DFT-PBEsol run on alpha-MgH2, under an applied pressure of 5 GPa finished: volumetric strain = -8.189 %
DFT (r2SCAN) run on CaC2-type YC2, under an applied pressure of 12 GPa finished: volumetric strain = -8.334 %
DFT-PBEsol run on w-BN (P63mc), at 4 GPa finished: volumetric strain = -1.010 %
DFT (r2SCAN) run on K4ZnAs2 (R-3m), at 0.5 GPa finished: volumetric strain = -2.781 %
DFT (r2SCAN) run on calcite CaCO3, under an applied pressure of 20 GPa finished: volumetric strain = -16.42 %
DFT-PBEsol run on WC-type NbN, under an applied pressure of 1.5 GPa finished: volumetric strain = -0.441 %
DFT (r2SCAN) run on RbN3 (P4/mmm, no. 123), under an applied pressure of 4 GPa finished: volumetric strain = -12.83 %
DFT-PBEsol run on CaMg2Bi2 (P-3m1, no. 164), under an applied pressure of 2 GPa finished: volumetric strain = -4.662 %